Simulation summary

* bare Cu(111) surface, (cyclopentadienyl)trimethoxohafnium adsorbed on a full inhibitor layer of acetic acid (bound by AcOH → C2H3O2* + ½ H2; 6.7 per nm²), 10 Pa gas pressure, 1.48 nm² cell: transition-state theory on rev-vdW-DF2//r2SCAN+rVV10 (remark: not checked against measurements; with estimated vibrations) log10 of the equilibrium fractional coverage by the intact molecule, ignoring reactions (250 °C) -11.7
* a-SiO₂ (4.1 OH/nm²), dicobalt hexacarbonyl tert-butylacetylene adsorbed on a full inhibitor layer of (dimethylamino)trimethylsilane (bound by SiMe3(NMe2) + H* → SiC3H9* + C2H7N; 2.8 per nm²), 10 Pa gas pressure, 1.45 nm² cell: transition-state theory on HSE06-D3(BJ)//r2SCAN+rVV10 (remark: not checked against measurements; one patch of a glass that a learned potential made; the slab has a lower form; with estimated vibrations) log10 of the equilibrium fractional coverage by the intact molecule, ignoring reactions (250 °C) -9.4
* bare W(110) surface, tetrakis(dimethylamido)hafnium adsorbed on a full inhibitor layer of dichlorodimethylsilane (bound by SiMe2Cl2 → SiC2H6* + 2 Cl*; 2.0 per nm²), 10 Pa gas pressure, 1.48 nm² cell: transition-state theory on optB88-vdW//r2SCAN+rVV10 (remark: not checked against measurements; the inhibitors move aside, over an unknown barrier; with estimated vibrations) log10 of the equilibrium fractional coverage by the intact molecule, ignoring reactions (250 °C) -7.3
* bare Ru(0001), bis(ethylcyclopentadienyl)ruthenium adsorbed on a full inhibitor layer of FC6H4NH2 (bound by FC6H4NH2 → C6H5NF* + ½ H2; 2.5 per nm²), 1.57 nm² cell, gas at 10 Pa: transition-state theory on r2SCAN+rVV10 (remark: not checked against measurements; with estimated vibrations) log10 of the equilibrium fractional coverage by the intact molecule, ignoring reactions (250 °C) -6.7
* amorphous Al2O3 with 7.2 OH per nm², MoO2Cl2 adsorbed on a full inhibitor layer of pinacolborane (bound by HBpin + H* → BC6H12O2* + H2; 2.7 per nm²), less one molecule per cell,, 1.11 nm² cell, gas at 10 Pa: transition-state theory on optB88-vdW//r2SCAN+rVV10 (remark: not checked against measurements; one patch of a glass that a learned potential made; the slab has a lower form; with estimated vibrations) log10 of the equilibrium fractional coverage by the intact molecule, ignoring reactions (400 °C) -3.9
* Ge(100)-(2×1), with one H on each dimer atom, aniline adsorbed, 1.28 nm² cell, gas at 10 Pa: transition-state theory on rev-vdW-DF2//r2SCAN+rVV10 (remark: not checked against measurements) log10 of the equilibrium fractional coverage by the intact molecule, ignoring reactions (250 °C) -9.3
* O-covered TiN(111) (1 ML O in the sites the next N layer would occupy), 1/3 of the O carrying H, bis(ethylbenzene)molybdenum adsorbed, 10 Pa gas pressure, 1.62 nm² cell: transition-state theory on r2SCAN+rVV10 (remark: not checked against measurements) log10 of the equilibrium fractional coverage by the intact molecule, ignoring reactions (250 °C) -2.6
* bare Rh(111), HfCl4 adsorbed on a full inhibitor layer of butanethiol (bound by BuSH → C4H9S* + ½ H2; 7.0 per nm²), 0.99 nm² cell, gas at 10 Pa: transition-state theory on r2SCAN+rVV10 (remark: not checked against measurements; r2SCAN+rVV10's magnetism here may be an artefact; with estimated vibrations) log10 of the equilibrium fractional coverage by the intact molecule, ignoring reactions (250 °C) -10.5
* model native oxide of Mo: a-MoO₃, 4.1 OH nm⁻², bis(ethylcyclopentadienyl)ruthenium adsorbed on a full inhibitor layer of acetic acid (bound by AcOH + OH* → C2H3O2* + H2O; 4.1 per nm²), 10 Pa gas pressure, 1.46 nm² cell: transition-state theory on r2SCAN+rVV10 (remark: not checked against measurements; a structure isn't fully relaxed; its electronic state is in doubt; one patch of a glass that a learned potential made; the reference layer relaxed to a lower form; with estimated vibrations) log10 of the equilibrium fractional coverage by the intact molecule, ignoring reactions (250 °C) -8.5
* wurtzite CoO(0001) with 5.7 bridging OH per nm² (a model of native cobalt oxide), bis(ethylbenzene)molybdenum adsorbed, 10 Pa gas pressure, 1.40 nm² cell: transition-state theory on optB88-vdW//r2SCAN+rVV10 (remark: not checked against measurements; this method nearly closes the oxide's gap) log10 of the equilibrium fractional coverage by the intact molecule, ignoring reactions (250 °C) -3.4
* a-HfO₂ (6.7 OH/nm²), HfCl4 adsorbed on a full inhibitor layer of 1,2,4-triazole (bound by triazole + OH* → C2H2N3* + H2O; 4.2 per nm²), less one molecule per cell,, 10 Pa gas pressure, 1.19 nm² cell: transition-state theory on HSE06-D3(BJ)//r2SCAN+rVV10 (remark: not checked against measurements; one patch of a glass that a learned potential made; the adsorbed precursor has a lower state, perhaps behind a barrier; with estimated vibrations) log10 of the equilibrium fractional coverage by the intact molecule, ignoring reactions (250 °C) 0.0
* model Ru native oxide: disordered RuO₂ overlayer on Ru(0001), 3.8 OH per nm², bis(cyclopentadienyl)cobalt adsorbed, 10 Pa gas pressure, 1.57 nm² cell: transition-state theory on rev-vdW-DF2//r2SCAN+rVV10 (remark: not checked against measurements; crowded by its periodic images; its electronic state is in doubt; one patch of a glass that a learned potential made; the adsorbed molecule is an ion) log10 of the equilibrium fractional coverage by the intact molecule, ignoring reactions (250 °C) 0.0
* native oxide of tungsten, modeled as amorphous WO₃ with 4.1 OH per nm², H2O adsorbed on a full inhibitor layer of 3-hexyne (bound by hexyne + H* → C6H11*; 2.7 per nm²), 10 Pa gas pressure, 1.46 nm² cell: transition-state theory on rev-vdW-DF2//r2SCAN+rVV10 (remark: r2SCAN+rVV10 missed its lab check on layers' densities and losses; one patch of a glass that a learned potential made) log10 of the equilibrium fractional coverage by the intact molecule, ignoring reactions (250 °C) -8.0
* Si₀.₅Ge₀.₅(100) terminated with OH on the Si atom and H on the Ge atom of every dimer, on alternate sides of the row, MoCl5 adsorbed on a full inhibitor layer of (dimethylamino)trimethylsilane (bound by SiMe3(NMe2) + H* → SiC3H9* + C2H7N; 3.3 per nm²), less one molecule per cell,, 10 Pa gas pressure, 1.22 nm² cell: transition-state theory on rev-vdW-DF2//r2SCAN+rVV10 (remark: not checked against measurements; an electron may have moved between the precursor and the surface; one random arrangement of the alloy; with estimated vibrations) log10 of the equilibrium fractional coverage by the intact molecule, ignoring reactions (400 °C) -5.9
* Mo(110) surface covered by half a monolayer of oxygen on triply coordinated sites in a (2×1) pattern, HfCl4 adsorbed on a full inhibitor layer of aniline (bound by aniline → C6H6N* + ½ H2; 3.9 per nm²), 10 Pa gas pressure, 1.82 nm² cell: transition-state theory on optB88-vdW//r2SCAN+rVV10 (remark: not checked against measurements; with estimated vibrations) log10 of the equilibrium fractional coverage by the intact molecule, ignoring reactions (250 °C) -8.1
* rutile SnO₂(110), hydroxylated (terminal OH: 4.7 nm⁻², bridging OH: 4.7 nm⁻²), HfCl4 adsorbed on a full inhibitor layer of (dimethylamino)trimethylsilane (bound by SiMe3(NMe2) + H* → SiC3H9* + C2H7N; 2.3 per nm²), less one molecule per cell,, 10 Pa gas pressure, 1.29 nm² cell: transition-state theory on optB88-vdW//r2SCAN+rVV10 (remark: not checked against measurements; sensitive to the slab's thickness; with estimated vibrations) log10 of the equilibrium fractional coverage by the intact molecule, ignoring reactions (250 °C) 0.0
* bare (001) face of TiSi₂ in the C54 structure (Strukturbericht notation), (cyclopentadienyl)trimethoxohafnium adsorbed, 10 Pa gas pressure, 1.57 nm² cell: transition-state theory on r2SCAN+rVV10 (remark: not checked against measurements; the slab has a lower form) log10 of the equilibrium fractional coverage by the intact molecule, ignoring reactions (250 °C) 0.0
* pristine W-terminated WC(0001) surface, MoO2Cl2 adsorbed on a full inhibitor layer of (dimethylamino)trimethylsilane (bound by SiMe3(NMe2) → SiC4H12N* + CH3*; 1.1 per nm²), 10 Pa gas pressure, 0.88 nm² cell: transition-state theory on rev-vdW-DF2//r2SCAN+rVV10 (remark: not checked against measurements; with estimated vibrations) log10 of the equilibrium fractional coverage by the intact molecule, ignoring reactions (400 °C) 0.0
* hydroxylated wurtzite ZnO(0001), with 5.6 bridging OH per nm², tetrakis(dimethylamido)hafnium adsorbed on a full inhibitor layer of butanethiol (bound by BuSH + OH* → C4H9S* + H2O; 5.5 per nm²), 1.44 nm² cell, gas at 10 Pa: transition-state theory on r2SCAN+rVV10 (remark: not checked against measurements; the polar slab has an unscreened field; with estimated vibrations) log10 of the equilibrium fractional coverage by the intact molecule, ignoring reactions (250 °C) -10.7
* bare Co(0001), MoCl5 adsorbed on a full inhibitor layer of butanal (bound by butanal → C4H7O* + ½ H2; 6.1 per nm²), less one molecule per cell,, 1.47 nm² cell, gas at 10 Pa: transition-state theory on r2SCAN+rVV10 (remark: not checked against measurements; it binds more strongly between the inhibitors; the adsorbed precursor is ionized, so this holds only at about one per cell; the inhibitors move aside, over an unknown barrier; the reference layer relaxed to a lower form; with estimated vibrations) log10 of the equilibrium fractional coverage by the intact molecule, ignoring reactions (400 °C) -3.8
* SiC (4H polytype, (0001) surface, one OH bound to each top Si), bis(cyclopentadienyl)ruthenium adsorbed, 10 Pa gas pressure, 0.98 nm² cell: transition-state theory on rev-vdW-DF2//r2SCAN+rVV10 (remark: not checked against measurements; on the hexagonally stacked one of this polytype's two terraces) log10 of the equilibrium fractional coverage by the intact molecule, ignoring reactions (250 °C) -8.8